DFT results

When TS3, aqueous H2O2 attack on the Al-O bond of Al(OH)2(H2O)-OAl(OH)2(H2O) (Al2O3 cluster), O-O bond of H2O2 retained (3 further explicit waters, etchant at 1 mol/L, a path on which the metal first binds the new group; at this point: Al-O breaks and H transfer) is calculated with ωB97M-V/SMD//B3LYP-D4, the WBI(Al–O_leaving) is 0.13, the q_IAO(central Al) is 1.51 e and the net atomic charge of the leaving O from IAO population analysis is -0.88 e.

When the fourth transition state in the aqueous cleavage of the Al-O bond of Al(OH)2(H2O)-OSi(OH)3 (a cluster model of a silicate of Al) by H2O2 (keeping its O-O bond) (3 further explicit waters, etchant at 1 mol/L, a path on which the metal first binds the new group; at this point: Al-O breaks) is calculated with ωB97M-V/SMD//B3LYP-D4, the WBI(Al–O_leaving) is 0.11.

We ran ωB97M-V/SMD//B3LYP-D4 on the first activated complex in the rupture of the Al-O bond of the Al2O3 model cluster AlCl2(H2O)-OAl(OH)2(H2O) by the combined action of HF and H3O⁺ in aqueous medium (3 further explicit waters, etchant at 1 mol/L, its parts already together, a path on which the metal first binds the new group; at this point: Al-F forms and H transfer) and found that its WBI(Al–O_leaving) is 0.46, its q_IAO(central Al) is 1.24 e, its net atomic charge of the leaving O from IAO population analysis is -0.90 e and its Wiberg bond index (WBI) for the incipient Al–F bond is 0.14.